Simulation summary

Task: estimate the r2SCAN result for C15 LaRh2 (Fd-3m).
Answer: e-ph coupling constant 0.308 and electronic mean free path ℓ at 300 K 6.782 nm

Q: What does PBEsol give for Ag (at 1.5 GPa)?
A: The e-ph coupling constant is 0.117 and the electronic mean free path ℓ at 300 K is 54.69 nm.
When Ag (Fm-3m) at ambient pressure is measured, the electron–phonon coupling constant is 0.11 (tunnelling).

Q: What does PBEsol give for Ag$_{2}$Na (Fd$\bar{3}$m)?
A: The e-ph coupling constant is 0.181 and the electronic mean free path ℓ at 300 K is 27.14 nm.

Q: What does PBEsol give for fcc Ir (Fm-3m)?
A: The e-ph coupling constant is 0.399 and the electronic mean free path ℓ at 300 K is 9.082 nm.
When Ir (Fm-3m) is measured, the electron–phonon coupling constant is 0.34 (by McMillan's formula, from Tc and Debye temperature with mu* = 0.13).